Computed values

GGA-PBEsol gives a neutral Ca interstitial in CaAg4P2 (Cmmm) (35-atom cell) a largest displacement of a host atom of 1.108 Å.

HSE predicts that La₄H₃F₉ (Cm) (remark: doubtful: the cell and its end members may not have kept one structure) has a mixing energy relative to LaF₃ and LaH₃ in the P63/mmc structure of 32.04 meV per atom.

r²SCAN predicts that a substitutional gallium atom (Ga_Mn) (site 4 of 4) in manganese metal (I-43m) (1 out of 29) (remark: doubtful) has an electron spin polarization in an energy window around EF of -8.77 % and a largest local spin magnetic moment μ_spin of 3.936 Bohr magnetons.

GGA-PBEsol predicts that F substituting for O in corundum-type Ti2O3 (R-3c) (4.17% F) has a DOS within ~0.4 eV of EF of 0.599 states/eV per atom.